Simulation summary

Crystal, Space group, Case, Functional, Result
ZnLiC12, "P6/mmm, No. 191", -, GFN1-xTB (tight binding), density of states within about 0.4 eV of the Fermi energy 0.105 states/eV per atom; Hill shear modulus 70.63 GPa; polycrystalline Young's modulus (Hill) 176.5 GPa; elastic stiffness coefficient c11 706.3 GPa; elastic stiffness coefficient c12 192.9 GPa; elastic stiffness coefficient c13 3.72 GPa
Al5As4Sb, "Cm, No. 8", -, DFT (PBEsol), hole eff. mass (directional harmonic avg.) 0.372 m0
GaSc3N4, "R-3m, No. 166", ε_biax = -3.6% in the (0001) plane, DFT (PBEsol), lattice parameter a 3.024 Å; lattice parameter c 30.78 Å; density ρ 5.326 g/cm^3; mean distance to the closest neighbouring atom 2.157 Å; shortest Sc–neighbor distance in the first coordination shell 2.175 Å; maximum first-shell Sc–neighbour separation r_max 2.190 Å
NiFeO3, "R-3, No. 148", "under biaxial strain of +2% in the (10-10) plane, other dimensions fixed", PET-OMat-S (machine-learned potential), elastic strain energy 8.504 meV/atom; average of the two in-plane principal stresses (tension taken as positive) 6.341 GPa